When a shorted PbTiO₃-based FeCAP (P4mm phase, (001) orientation) with Pt(001) electrodes (abrupt interfaces, fcc Pt metal strained to match a single-domain, PbO-terminated film of 17 cation planes, biaxial film strain -3%) is calculated with LDA on r²SCAN+rVV10 geometries (remark: not checked against measurements; a band edge may be pinned at the Fermi level), the out-of-plane electric field in the film (negative if it opposes the polarization) is -2.0 MV/cm.

We ran PBEsol on r²SCAN+rVV10 geometries on a zero-bias MIM junction of FE Hf₀.₅Zr₀.₅O₂(111) (Pca2_1) with Ru(0001) on both sides (6 cation planes thick, ordered alloy, hcp Ru strained to fit the film, abrupt single-domain model, polarization counted from cubic fluorite, with Nb in place of all the outermost cations and 1/2 O added for each outermost cation at its top interface, polarized toward the top interface) (remark: not checked against measurements; the film became distorted at an interface) and found that its out-of-plane electric field in the film (negative if it opposes the polarization) is -0.8 MV/cm.

When a zero-bias MIM junction of FE Hf₀.₅Zr₀.₅O₂(001) (Pca2_1) with Mo(110) on both sides (8 cation monolayers of ordered alloy, misfit taken up by straining the bcc Mo, abrupt interfaces, no domain walls, 1/6 ML of O added at the top interface (ML = one per outermost cation), upward polarization referred to cubic fluorite) is calculated with r²SCAN+rVV10 (remark: not checked against measurements), the out-of-plane electric field in the film (negative if it opposes the polarization) is -0.6 MV/cm.

When a short-circuited SrRuO₃/BaTiO₃/SrRuO₃ (001) capacitor with a tetragonal P4mm film and SrO-terminated electrodes (17 cation planes thick, ending in TiO2, cubic perovskite SrRuO3 strained to fit the film, abrupt single-domain model, with Zr in place of all the outermost cations at its top interface, polarized away from the top interface) is calculated with r²SCAN+rVV10 (remark: not checked against measurements; a band edge is near the Fermi level in r2SCAN+rVV10, so carriers may spill into the film), the out-of-plane electric field in the film (negative if it opposes the polarization) is -1.9 MV/cm.

When a shorted BaTiO₃-based FeCAP (P4mm phase, (001) orientation) with Pt(001) electrodes (21 cation planes thick, ending in BaO, fcc Pt strained to fit the film, abrupt single-domain model) is calculated with LDA on r²SCAN+rVV10 geometries (remark: not checked against measurements), the out-of-plane electric field in the film (negative if it opposes the polarization) is 0.9 MV/cm.

We ran PBEsol on r²SCAN+rVV10 geometries on a shorted capacitor of polar (Pca21) Hf0.5Zr0.5O2 (001) between W(110) electrodes (8 cation planes thick, ordered alloy, bcc W strained to fit the film, single domain, polarization counted from cubic fluorite, with Si in place of all the outermost cations at its top interface, polarized away from the top interface) (remark: not checked against measurements; an interface reacted) and found that its out-of-plane electric field in the film (negative if it opposes the polarization) is 1.5 MV/cm.

We ran r²SCAN+rVV10 on wurtzite Al₀.₆₇Sc₀.₃₃N(0001) sandwiched between short-circuited B-terminated ZrB₂(0001) electrodes (single-domain ordered alloy film of 8 cation planes, less abundant cation in zigzag chains, atomically sharp contacts to AlB₂-type ZrB₂ strained to the film) (remark: not checked against measurements) and found that its out-of-plane electric field in the film (negative if it opposes the polarization) is 6.3 MV/cm.

When the short-circuited NiSi₂(111)/wz-Al₀.₆₇Sc₀.₃₃N(0001)/NiSi₂(111) heterostructure with each electrode terminated by its Si plane (8 cation planes thick, ordered alloy with zigzag chains of the rarer cation, fluorite-type NiSi2 strained to fit the film, abrupt single-domain model) is calculated with RPBE on r²SCAN+rVV10 geometries (remark: not checked against measurements), the out-of-plane electric field in the film (negative if it opposes the polarization) is 0.6 MV/cm.

We ran LDA on r²SCAN+rVV10 geometries on the short-circuited TiN(111)/Pca2_1-Hf₀.₅Zr₀.₅O₂(001)/TiN(111) heterostructure with each electrode terminated by its Ti plane (8 cation planes across the film, ordered alloy, misfit taken up by straining the rock-salt TiN, abrupt single-domain approximation, P measured from cubic fluorite, 1/2 F inserted per terminal cation at the top interface, downward polarization) (remark: not checked against measurements) and found that its out-of-plane electric field in the film (negative if it opposes the polarization) is 0.0 MV/cm.

We ran TASK on r²SCAN+rVV10 geometries on a parallel-plate capacitor of wurtzite-type Al₀.₆₇Sc₀.₃₃N(0001) with both Al(111) plates grounded (8 cation planes thick, ordered alloy with zigzag chains of the rarer cation, fcc Al strained to fit the film, abrupt single-domain model, with 1/3 O added for each outermost cation at its top interface, polarized away from the top interface) (remark: not checked against measurements; an electrode reconstructed) and found that its out-of-plane electric field in the film (negative if it opposes the polarization) is -5.8 MV/cm.

When a short-circuited SrRuO₃/PbTiO₃/SrRuO₃ (001) capacitor with a tetragonal P4mm film and RuO₂-terminated electrodes (thickness 17 cation planes, terminated by PbO, in-plane biaxial strain -3%, SrRuO₃ in the cubic perovskite structure strained to match the ferroelectric, abrupt junctions, single-domain state) is calculated with RPBE on r²SCAN+rVV10 geometries (remark: not checked against measurements; sensitive to spin; carriers spilled into the film in r2SCAN+rVV10, so barriers and fields reflect a pinned band edge, not the interface), the out-of-plane electric field in the film (negative if it opposes the polarization) is -5.0 MV/cm.